Computed values

compound & case & method & remark & average length of the stretching bonds [Å] \\
\hline
hydroxylated α-cristobalite SiO$_2$(101) (single silanols, 4.9 OH/nm²) & band of the antisymmetric Hf-Cl stretch of Cl bonded to Hf (one mode per cell) at the reacting site after the step Hf-O-H* + HfCl4 → Hf-O-HfCl3* + HCl (earlier: HfCl4 binds at O-H and loses Cl as HCl, then H2O replaces the grafted group's Cl with OH, releasing HCl (three times)), 1.6 nm² cell & rev-vdW-DF2 & the product may have lower forms & 2.411 \\